Calculated properties

Task: estimate the HSE06 on r²SCAN geometries result for an O atom (bonded to 1 In and 2 Zn; 1.88 Å from the defect) at interstitial H (charge -1; as a hydroxyl; nearest metals Zn at 2.3 Å, In at 2.5 Å, In at 2.6 Å, In at 3.0 Å and Ga at 3.5 Å) in amorphous InGaZnO4 of low density (5.53 g/cm³) (remark: such values missed their lab check; a learned potential made the glass; metals trap two of the electrons, and in HSE06 such forms are almost never as stable as charge +1; includes a lasting rearrangement of the glass).
Answer: ¹⁷O C_Q 3.65 MHz